DFT results

Q: What does PBEsol + harmonic transition-state theory on rescaled r2SCAN geometries and vibrations give for a single O atom inserted into amorphous W2C (averaged over cells, tunneling neglected) (remark: not checked against measurements; an unconverged hop may be higher; a most stable site has a host atom moved to another place, and a lower one may have been missed; for H in metallic glasses such barriers are mostly above the measured ones; a learned potential made the glass; may be off by several orders of magnitude)?
A: The log10 of the diffusivity in m²/s (25 °C) is -53.5, the log10 of the diffusivity in m²/s (100 °C) is -44.1 and the log10 of the diffusivity in m²/s (400 °C) is -27.4.

Task: estimate the r2SCAN molecular dynamics result for one impact of a neutral 15 eV Ar atom on initially bare Si(100), with buckled dimers (p(2×2)), after adding 13.5 F per nm² (incident along the normal, aimed at a point 0.1 Å from the middle of the widest gap between the top atoms, on a line that passes 1.44 Å from F 0.5 Å below the top and 0.89 Å from Si 3.5 Å below the top, slab at 0 K, depths below the host's highest atom, negative above it) (remark: one trajectory, not a mean).
Answer: kinetic energy of the slab (at 289.8 fs) 4.89 eV and kinetic energy of the slab (at 331.8 fs) 4.14 eV

Q: What does LAK on r2SCAN geometries give for an O atom (bonded to 2 Ga and 1 Zn; 2.91 Å from the defect) at interstitial H (charge -1; as a hydroxyl; nearest metals Zn at 2.6 Å, Zn at 2.7 Å, Ga at 2.7 Å, In at 2.8 Å and Ga at 2.9 Å) in amorphous In-Ga-Zn oxide (In:Ga:Zn = 1:3:2) (remark: such values missed their lab check; a learned potential made the glass; metals trap two of the electrons, and in HSE06 such forms are almost never as stable as charge +1)?
A: The quadrupole coupling C_Q of ¹⁷O is 5.41 MHz.

Task: estimate the DD-r2SCAN result for a Zr–Mg defect pair (ZrSc–MgSc) in bixbyite scandium sesquioxide (ground-state structure at each charge state q) (remark: not checked against measurements).
Answer: lowest principal value of the elastic dipole (positive if it expands the crystal) (charge 0) -0.7 eV, middle principal value of the elastic dipole (positive if it expands the crystal) (charge 0) -0.5 eV and highest principal value of the elastic dipole (positive if it expands the crystal) (charge 0) 0.6 eV

Task: estimate the PBE0-D3(BJ)//ωB97X-D3(BJ) result for the gas-phase dissociative electron attachment e⁻ + Ti(SiH3)(NMe2)3 → Ti(NMe2)3⁻ + SiH3 (remark: not checked against measurements; a ground state's spin is unsure).
Answer: thermochemical threshold energy at 0 K 2.34 eV

Q: What does ωB97M-V/SMD//B3LYP-D4 give for the H3PO4-induced splitting of the Si–N bond in a water-solvated silicon nitride cluster (Si(NH2)2(OH)-NHSiH3) (extra explicit waters: 6, etchant: 1 M, mechanism: associative) (remark: this method missed its lab check)?
A: The Gibbs energy of the product complex relative to the separated reactants (25 °C) is -94.9 kJ/mol.

Q: What does r²SCAN give for Zr at the coincidence interface of Ir(111) with Ti-terminated TiN(111) (most stable site, one solute atom per 1.02 nm², matched at 16:13 surface cells, rotated by 13.9°, TiN strained by 0.8% and 0.8%) (remark: an idealized interface, with no sites tried inside the TiN)?
A: The shortest Zr-Ir distance from the solute is 2.73 Å, the Bader charge of the Zr solute is 1.81 e, the Hirshfeld magnetic moment of the Zr solute is 0.00 μB and the Voronoi volume of the Zr solute is 15.1 Å³.

Task: estimate the r²SCAN result for HfO2:(La,F) in the polar Pca2₁ phase, 12.5% cation-site La and 6.25% anion-site F (mechanically free, single Hf28La4O60F4 SQS, monodomain, long axis as 1, polarization as 3, sign of P taken from the fluorite reference) (remark: not checked against measurements).
Answer: elastic constant C11 318 GPa, elastic constant C22 353 GPa, elastic constant C33 366 GPa, elastic constant C23 135 GPa, elastic constant C13 110 GPa and elastic constant C12 127 GPa